DFT-LDA gives the Va(Te) (q = 0) defect (next to 1 Bi and 5 Sb) in BiSb5Se6Te3 in P1 (30-site supercell, all Δμ = 0 relative to the elemental phases) (remark: doubtful: it includes the strain energy of another functional's geometry) an energy of formation of 1.7 eV. r2SCAN+SOC predicts that a neutral P interstitial in Sr2NiCuP2 in P-6m2 (24-atom cell, from the pure elements) has an energy of formation of 0.7 eV. r2SCAN meta-GGA gives the Ti(Cu) (q = 0) defect in TiCo4Cu in F-43m (24-site supercell, all Δμ = 0 relative to the elemental phases) (remark: doubtful) an energy of formation of -1.1 eV. r2SCAN+rVV10 predicts that the H(i) (q = 0) defect in BaZrSiO5 in C2/c (32-site supercell, all Δμ = 0 relative to the elemental phases) has an energy of formation of 2.4 eV. GAM gives a neutral Zn vacancy in Rb2Zn2OS2 in C2/m (28-atom cell, from the pure elements) (remark: doubtful: it includes the strain energy of another functional's geometry) an energy of formation of 3.7 eV. r2SCAN meta-GGA gives a neutral Au vacancy (site 2 of 3) in Au8In in C2/m (27-atom cell, In-rich) an energy of formation of 0.3 eV. DFT (PBEsol) predicts that a neutral Rh vacancy in V6RhCo in Pm-3 (32-atom cell, from the pure elements) has an energy of formation of 4.6 eV. HSE06 hybrid DFT predicts that a neutral As vacancy (site 2 of 3) in InGa7P2As6 in Cmm2 (32-atom cell, from the pure elements) (remark: doubtful: it includes the strain energy of another functional's geometry) has an energy of formation of 3.1 eV. MACE-MPA-0 (machine-learned potential) predicts that a neutral Pt-on-Pd antisite (next to 2 Fe, 6 Ni, 2 Pd and 2 Pt) in FePtPd3Ni3 in P-4m2 (32-atom cell, from the pure elements) has an energy of formation of -0.3 eV. HSE06 hybrid DFT gives the Va(Nb) (q = 0) defect in TiTa2NbMo4 in R-3m (32-site supercell, all Δμ = 0 relative to the elemental phases) (remark: doubtful: it includes the strain energy of another functional's geometry) an energy of formation of 4.5 eV. PET-OMAD-S (machine-learned potential) gives a neutral Ag vacancy in SrAgGe3 in I4mm (25-atom cell, from the pure elements) an energy of formation of 0.8 eV. PET-OMAD-S (machine-learned potential) gives the Va(Mo) (q = 0) defect (site 2 of 2) in Nb2Mo3N5 in P-6m2 (40-site supercell, all Δμ = 0 relative to the elemental phases) an energy of formation of 0.4 eV.